DFT results

1. α-cristobalite SiO2(101) with a single-silanol density of 4.9 nm⁻², reaction O-H* + AlH3(NEtMe2) → O-AlH2(NEtMe2)* + H2 (first ligand exchange), 1.63 nm² cell: transition-state theory on HSE06-D3(BJ)//r²SCAN+rVV10 (remark: r2SCAN+rVV10 missed its lab check on barriers) common logarithm of the rate coefficient in s⁻¹ for reaction from the adsorbed state at T = 100 °C 5.6, common logarithm of the rate coefficient in s⁻¹ for reaction from the adsorbed state at T = 200 °C 6.9, common logarithm of the rate coefficient in s⁻¹ for reaction from the adsorbed state at T = 300 °C 7.8, common logarithm of the rate coefficient in s⁻¹ for reaction from the adsorbed state at T = 400 °C 8.5